We ran r²SCAN on CdPbTeO6 (P312) and found that its effective mass of electrons is 0.22 mₑ.
We ran BEEF-vdW on Hf3TiC4 (I4/mmm) and found that its ΔEf is -0.94 eV atom⁻¹.
When InGa3Te3S (P3m1) is calculated with rVV10, the bulk modulus K is 27 GPa.
We ran MS0 on ScIn2AlN4 (C2/m) and found that its effective mass of electrons is 0.18 mₑ.
When Cu4TiTe4 (I-42m) (-0.75% uniaxial strain along [110]) is calculated with r²SCAN (remark: without LO-TO splitting), the maximum zone-center phonon frequency (no LO-TO splitting) is 281 cm-1.
We ran r²SCAN on MgLaAg2 (R-3m) (remark: without LO-TO splitting) and found that its maximum zone-center phonon frequency (no LO-TO splitting) is 227 cm-1.
We ran r²SCAN on BaGa2O4 (P2_1) and found that its wavenumber of the lowest-lying optical phonon at the Brillouin zone centre (negative if imaginary) is 47.73 cm-1, its average high-frequency dielectric constant is 3.221 and its polarization-averaged long-wavelength refractive index is 1.795.
When Ti4InSiC2 (P-6m2) is calculated with HSE, the near-Fermi-level density of states (DOS, window half-width ≈ 0.2 eV) is 0.293 states/eV per atom.
We ran r²SCAN on GaAlBN3 (Imm2) and found that its ΔEf is -0.90 eV atom⁻¹.
We ran HSE on In2Se (P-3m1) (on the lattice of In2Te) and found that its wavenumber of the lowest-lying optical phonon at the Brillouin zone centre (negative if imaginary) is 56.29 cm-1.
When Mg2Hg2Se3Te (P3m1) (+2% equibiaxial strain in (0001), other strain components zero) is calculated with evGW@r²SCAN, the computed direct band gap is 0.739 eV.
We ran PET-OMat-S (machine-learned potential) on NaAgGa2Te4 (I-4) (remark: without LO-TO splitting) and found that its maximum zone-center phonon frequency (no LO-TO splitting) is 195 cm-1.
We ran GGA-PBEsol on stannite BeCu2SnSe4 (I-42m) (remark: without LO-TO splitting) and found that its maximum zone-center phonon frequency (no LO-TO splitting) is 509 cm-1.
When BaSrZnGe (Amm2) is calculated with r²SCAN+D3(BJ)-ATM+SOC, the ΔEf is -0.47 eV atom⁻¹.
When CsRb2I3 (P-3m1) is calculated with TM, the computed band-gap energy is 3.96 eV.
We ran PET-OMAD-S (machine-learned potential) on NiCo3Si4 (R3) and found that its bulk modulus K is 222 GPa.
We ran HISS on MgAg5 (F-43m) and found that its near-Fermi-level density of states (DOS, window half-width ≈ 0.2 eV) is 0.306 states/eV per atom.
We ran HSE on W3N (P6_322) and found that its V/N is 13.1 Å^3/atom.
When cubic RbMgCl3 (under biaxial strain of +0.5% in the (110) plane) is calculated with HSE, the wavenumber of the lowest-lying optical phonon at the Brillouin zone centre (negative if imaginary) is 64.78 cm-1.
We ran r²SCAN+D3(BJ) on ZnCdAl2Ga2O8 (C2/m) and found that its V/N is 10.3 Å^3/atom.
We ran r²SCAN+rVV10 on LaTiBN (P4/nmm) and found that its ΔEf is -0.95 eV atom⁻¹.
When Na2ZnCl4 (Cmmm) is calculated with WC, the computed band-gap energy is 4.22 eV.
When unstrained InSe (γ, R3m) is measured, the band gap is 1.25 eV (single crystal, 298 K, PL peak energy, exfoliated multilayer flake about 20 nm thick, photoluminescence). We ran r²SCAN+D4 on γ-InSe (R3m) (under biaxial strain of -1% in the (0001) plane) and found that its computed band-gap energy is 1.04 eV.
When Ba3B2Ti3O12 (P-62m) (+0.8% biaxial strain in the (0001) plane) is calculated with PET-OMat-S+D3(BJ) (machine-learned potential), the strain energy per atom is 1.287 meV/atom and the mean biaxial stress (tension positive) is 1.927 GPa.
When Ca4Zr3O10 (I4/mmm) is calculated with HSE, the crystal density is 4.146 g/cm3, the mean NN distance is 2.156 angstrom, the unit cell dimension a is 4.102 angstrom, the unit-cell edge length c is 28.29 angstrom and the mean radius of the first coordination shell around the calcium site is 2.825 angstrom.
We ran GGA-PBEsol on Ti2ZnSn (I-4m2) and found that its elastic constant C13 is 57.01 GPa, its elastic constant C33 is 209.9 GPa, its elastic constant C44 is 50.25 GPa, its direction-averaged Drude plasma frequency is 2.172 eV, its Drude plasma frequency for light polarized in the basal plane is 2.075 eV and its Drude plasma energy ħω_p along the c axis is 2.354 eV.
When SrPbV2O8 (P-3) is calculated with GGA-PBEsol (remark: doubtful: two programs disagree under PBEsol), the transverse acoustic velocity vT in polycrystalline form is 1.577 km s⁻¹ and the elastic Debye temperature θD is 205.2 K.
When Mg4CuGa (I422) is calculated with GGA-PBEsol, the bulk modulus K is 54 GPa.
We ran r²SCAN+D3(BJ)-ATM+SOC on BaSrSnGe (Amm2) and found that its near-Fermi-level density of states (DOS, window half-width ≈ 0.2 eV) is 0.302 states/eV per atom and its avg. Fermi velocity vF is 4.150 10⁵ m/s.
Experiment gives unstrained BeS (F-43m) a band gap of 5.5 eV. We ran PBEsol+D3(BJ) on BeS (P-3m1) (lattice fixed to that of BeSe) and found that its computed band-gap energy is 4.69 eV.
We ran GW (G0W0 from r²SCAN) on MgS2 (Pa-3) and found that its computed band-gap energy is 4.37 eV.
We ran B1WC on SnSi3 (P3m1) (+1.5% equibiaxial strain in (0001), other strain components zero) and found that its computed direct band gap is 0.679 eV.